First-principles data

Compound & Space group & Case & Functional & Atomic volume [A^3/atom] \\
\hline
AuAlO2 & R-3m & at 6 GPa & PBE+D3 & 11 \\